{"compound": "Ta₂Hf₅C₇", "space_group": "P1̄", "system": "neutral interstitial B atom, 28-atom supercell", "method": "rev-vdW-DF2", "average DOS within approximately ±0.4 eV of the Fermi level [states/eV per atom]": 0.228}